DFT results

free-standing (111) slab of polar orthorhombic (Pca21) Hf0.5Zr0.5O2 with 5 cation layers, polar c axis, alternating Hf and Zr planes, 1×2 supercell, 1 F⁻ adsorbed on the positive surface and 1 O replaced by F on the negative surface per 91 Å² cell by r2SCAN+rVV10 (remark: not checked against measurements) → mean bond length in cation layer 1 (counted from the polarization's positive face) 2.113 Å, mean bond length in cation layer 2 (counted from the polarization's positive face) 2.135 Å, mean bond length in cation layer 3 (counted from the polarization's positive face) 2.137 Å, mean bond length in cation layer 4 (counted from the polarization's positive face) 2.137 Å, mean bond length in cation layer 5 (counted from the polarization's positive face) 2.115 Å
free-standing (111) slab of cubic (Fm-3m) ZrO2 with 5 cation layers, bare surfaces, constrained to its original symmetry by r2SCAN+rVV10 (remark: not checked against measurements; keeps its phase only while its symmetry is held) → mean bond length in cation layer 1 (counted from the surface, mean of both faces) 2.198 Å, mean bond length in cation layer 2 (counted from the surface, mean of both faces) 2.194 Å, mean bond length in cation layer 3 (counted from the surface, mean of both faces) 2.201 Å
free-standing HfO2 slab (parent phase: monoclinic P21/c, orientation: (111), cation layers: 8), clean slab with optimized in-plane lattice vectors, areas as cleaved by r2SCAN+rVV10 (remark: not checked against measurements) → mean bond length in cation layer 1 (counted from the surface, mean of both faces) 2.096 Å, mean bond length in cation layer 2 (counted from the surface, mean of both faces) 2.116 Å, mean bond length in cation layer 3 (counted from the surface, mean of both faces) 2.118 Å, mean bond length in cation layer 4 (counted from the surface, mean of both faces) 2.119 Å